compound; space group; system; method; remark; result
amorphous oxide with a metal composition of In:Ga:Zn = 1:3:2; -; "O atom (bonded to 1 In, 2 Ga and 1 Zn; 2.87 Å from the defect) at an O vacancy holding one H (charge -1; as H on metal; the missing O was bonded to 3 Ga and 1 Zn; nearest metals Ga at 2.0 Å, Ga at 2.2 Å, Ga at 2.4 Å, Zn at 2.4 Å and Ga at 3.0 Å)"; DFT (r2SCAN); "such values missed their lab check; a learned potential made the glass; it may ionize in a larger cell; metals trap two of the electrons, and in HSE06 such forms are almost never as stable as charge +1; includes a lasting rearrangement of the glass"; "quadrupole coupling C_Q of ¹⁷O 3.25 MHz; field-gradient asymmetry η 0.88"
amorphous In-Ga-Zn oxide (In:Ga:Zn = 2:2:1); -; In atom (bonded to 5 O at 2.06 to 2.15 Å), defect-free, quenched sample 5; r2SCAN with semicore states; "such values missed their lab check, which had only other elements; a learned potential made the glass"; quadrupole coupling C_Q of ¹¹⁵In 187 MHz
gaseous B(CH2tBu)Cl2; -; name: dichloro(neopentyl)borane; binary-encounter-Bethe (BEB) theory on Hartree-Fock orbitals with an ωB97M-V threshold; not checked against measurements; "total electron-impact ionization cross section at 100 eV 19.8 Å²; total electron-impact ionization cross section at 200 eV 15.6 Å²; total electron-impact ionization cross section at 500 eV 9.10 Å²; total electron-impact ionization cross section at 1000 eV 5.50 Å²"
low-cristobalite SiO2(101) with 4.9 single silanol groups per square nanometre; -; "reaction O-SiH2I* + OH → O-SiH2(OH)* + I (ligand's substitution by a radical; following O-H* + SiH2I2 → O-SiH2I* + HI; the grafted Si is bonded to one O of the surface), slab model with a 1.63 nm² lateral cell"; r2SCAN+rVV10; -; zero-point correction to the reaction energy (from the separated reactants to the separated products) 0.15 eV
polar orthorhombic (Pca21) ZrO2 with Sm on 6.25% of the cation sites and compensating vacancies on 1.56% of the O sites; -; stress-free boundary conditions, one quasirandom Zr30Sm2O63 simulation cell, whole-cell polarization switching that swaps polar and spacer layers; DFT (r2SCAN); not checked against measurements; "switching barrier 32.6 meV per formula unit; energy of the reversed state relative to the start, with the dopants left in place 18.7 meV per formula unit; spontaneous polarization (half the charge switched along c) 44.5 μC/cm²"
hydrogenated amorphous SiC with 42 atomic percent hydrogen (simulated as Si40C44H60); -; one Kr atom, at the transition state in the bottleneck of one simulation cell, centered 1.53 Å from the nearest atom of the unperturbed glass, shortest contact Kr···H 2.46 Å; r2SCAN+rVV10; the glass is a bond-switching model; "harmonic wavenumber of the guest with the glass held still (highest mode) 150 cm-1; harmonic wavenumber of the guest with the glass held still (2nd highest mode) 90 cm-1"
single gas-phase pair of neutral B and Hf atoms; -; zero of energy at infinitely separated atoms, lowest electronic state obtained; scalar-relativistic MP2; "not checked against measurements; lacks spin-orbit coupling, which matters here"; "interaction energy (1.5 Å apart) 1.308 eV; interaction energy (1.8 Å apart) -1.935 eV"
the gas-phase dissociative ionization e⁻ + RuFCl3 → RuCl3⁺ + F + 2 e⁻; -; -; r2SCAN-D4//ωB97X-D3(BJ); "not checked against measurements; a ground state's spin is unsure"; thermochemical threshold energy at 0 K 12.62 eV
amorphous GaZnO_x (Ga/Zn = 1/1); -; "O atom (bonded to 2 Ga and 2 Zn; 3.17 Å from the defect) at interstitial H (charge -1; as a hydroxyl; nearest metals Ga at 2.4 Å, Ga at 2.5 Å, Zn at 2.5 Å, Ga at 2.7 Å and Ga at 2.9 Å)"; DFT (r2SCAN); "not checked against measurements; a learned potential made the glass; metals trap two of the electrons, and in HSE06 such forms are almost never as stable as charge +1; includes a lasting rearrangement of the glass; without the cell's charged background, about 0.2 eV higher per unit of positive charge; with the core hole its sign may differ"; "initial-state O 1s binding-energy shift (relative to its element's mean in the defect-free film) 0.07 eV; initial-state O 1s binding-energy shift (relative to the same atom without the defect) -0.03 eV"
a shorted capacitor of tetragonal (P4mm) PbTiO3 (001) between SrO-ended SrRuO3(001) electrodes; -; 17 cation planes thick, ending in TiO2, cubic perovskite SrRuO3 strained to fit the film, abrupt single-domain model, with Zr in place of all the outermost cations at its top interface, polarized away from the top interface, at the interface that the polarization points toward; r2SCAN+rVV10; not checked against measurements; "areal density of contacts from the film's Ti to the electrode's Sr 26.6 per nm²; shortest length of contacts from the film's Ti to the electrode's Sr 3.44 Å; mean length of contacts from the film's Ti to the electrode's Sr 3.44 Å; areal density of contacts from the film's Pb to the electrode's Sr 6.6 per nm²; shortest length of contacts from the film's Pb to the electrode's Sr 4.00 Å; mean length of contacts from the film's Pb to the electrode's Sr 4.00 Å"
monoclinic HfO2; P21/c; Li on Hf's site, net spin 0 μB at charge -1 and 1 μB at charge -2, in a metastable form at charge -2; hybrid DFT (HSE06); "one charge is never the lowest (negative U); the carrier changes its orbital on the way; one vibration describes it poorly; from an extrapolated curve; such barriers missed their lab check, and real ones can be far lower"; "classical capture barrier from the configuration-coordinate curves (electron capture at charge -1) 0.03 eV; Marcus capture barrier (electron capture at charge -1) 0.00 eV"
c-Ge (Fd-3m) at a substitutional P doping level of 6.8×10²⁰ cm⁻³ (atomic fraction 1.56%); -; periodic charge-neutral doping, pristine r2SCAN lattice constants, SOC not included, using the L-valley conduction band edge; DFT (r2SCAN); "the same calculation in HSE06 missed its lab check; the band edge that is followed isn't the host's outermost in this method"; computed change in the band gap (undoped host with as many electrons in jellium) -0.007 eV
HfO2:(Sc,H) in the polar Pca2₁ phase, 3.12% cation-site Sc and 1.56% anion-site H; -; cell and ions relaxed to zero stress, single Hf31ScO63H SQS cell; DFT (PBEsol); not checked against measurements; computed band gap (counting any defect levels) 4.24 eV
TaC; Fm-3m, #225; substitutional zinc on the tantalum site; RPBE on r2SCAN geometries; not checked against measurements; solution energy (against bulk Zn and bulk Ta) 3.51 eV
Ru(0001) with a quarter monolayer of atomic oxygen adsorbed at hcp hollows in a (2×2) arrangement; -; "Mo atom (in ClMoO2; bonded to 2 O and Cl, and to O of the surface) of the adsorbed product of the step MoO2Cl2 → MoO2Cl* + Cl*, adsorbed at a surface density of 0.99 × 10¹⁴ per cm²"; PBEsol ΔSCF on r2SCAN+rVV10 geometries; "its lab check passed, but had no case like this; its calibration, in a metal, may not carry over; the product may have lower forms; less sure for a transition metal in a compound"; core-level Mo 3d5/2 binding energy (from the Fermi level, calibrated to one measured line) 229.75 eV
polar orthorhombic (Pca21) ZrO2 with Y on 6.25% of the cation sites and compensating vacancies on 1.56% of the O sites; -; (111) film, -3% biaxial strain, one Zr30Y2O63 SQS; r2SCAN+rVV10; -; "effective coordination number of Y 6.4; mean bond length of Y 2.239 Å; effective coordination number of Zr 6.6; mean bond length of Zr 2.122 Å; effective coordination number of O 3.4; mean bond length of O 2.126 Å"
HfO2:Er (6.25 cat%) in the monoclinic P21/c phase with compensating V_O on 1.56% of sites; -; epitaxial constraint: polar phase (111), biaxial strain +2%, orientation of lowest energy for this phase, 1 SQS, Hf30Er2O63; DFT (PBEsol); not checked against measurements; "mean static permittivity (at fixed strain) 18.8; static permittivity normal to the film (at fixed strain, with its long axis at about 55° to the film's normal, its twofold axis at about 55° to the film's normal and the normal within its obtuse angle) 19.4; mean optical permittivity 5.03; lowest principal static permittivity (at fixed strain) 15.8; middle principal static permittivity (at fixed strain) 20.1; highest principal static permittivity (at fixed strain) 20.6"
gas-phase reaction between AlF3 and CH3 yielding AlF2 and CH3F by abstraction; -; -; ωB97M-V//ωB97X-D3(BJ); -; "reaction enthalpy at 298 K 182.9 kJ/mol; Gibbs energy of reaction at 100 °C and 1 bar 177.5 kJ/mol; Gibbs energy of reaction at 200 °C and 1 bar 176.6 kJ/mol; Gibbs energy of reaction at 300 °C and 1 bar 176.0 kJ/mol; Gibbs energy of reaction at 400 °C and 1 bar 175.7 kJ/mol"
aqueous [Fe(CN)2(H2O)4]⁺; -; "octahedral, sextet, ligand bound by 2 C; ligand, in any protonation state: cyanide"; ωB97M-V/SMD//B3LYP-D4 with 12 explicit outer waters; -; total intrinsic atomic orbital charge on the outer waters 0.57 e
the gas-phase dissociation TiCp(NMe2)⁺ (rearranged) → TiCp + NMe2⁺; -; -; ωB97M-V//ωB97X-D3(BJ); "not checked against measurements; a ground state's spin is unsure; the ion is taken intact, though it has a lower isomer"; dissociation energy at 0 K 6.88 eV
gas-phase reaction GaHF2 → GaF2 + H; -; -; ωB97M-V//PBE0-D3(BJ); not checked against measurements; "bond dissociation enthalpy at 298 K 334.8 kJ/mol; Gibbs energy of reaction at 298 K and 1 bar 300 kJ/mol; Gibbs energy of reaction at 500 K and 1 bar 276 kJ/mol; Gibbs energy of reaction at 700 K and 1 bar 252 kJ/mol"
gaseous silicon tetrafluoride (SiF4); -; "F atom (bonded to Si; one of 4 alike), molecule in vacuo"; r2SCAN+rVV10; -; bond length F-Si 1.56 Å
the Pd vacancy on Pd-terminated Fe2P-type Pd2Si(10-11); -; ideal cut, lowest-energy termination; RPBE + transition-state theory with r2SCAN vibrations; "the same calculation in r2SCAN missed its lab check on pure metals' adatoms; the vibrations may not be converged with the k-points; a lower path may exist; the crystal distorts easily, so it may depend on the cell; may be far off, as the crystal is nearly unstable; the path runs obliquely to this direction"; "log10 of the defect's own diffusion coefficient in cm²/s at 300 °C (along [010]) -14.0; log10 of the surface mass-transport diffusivity δD in cm³/s at 100 °C (along [010], stoichiometric crystal) -34.7; log10 of the surface mass-transport diffusivity δD in cm³/s at 300 °C (along [010], stoichiometric crystal) -25.9; log10 of the surface mass-transport diffusivity δD in cm³/s at 400 °C (along [010], stoichiometric crystal) -23.5"
Si dangling bond (three O back bonds) near the SiO2/Si(001) interface (model 2); -; 2.6 Å into the amorphous SiO2 from interface 1, total charge 0, reaction: Si• + NH3 → Si-NH2 + H; LC-ωPBE; "one path at one site in one model; the released atom ends up bonded, not free; an end point may not be fully relaxed; a higher saddle may be missing; more than one step, with one saddle converged; not checked against measurements"; forward barrier 0.45 eV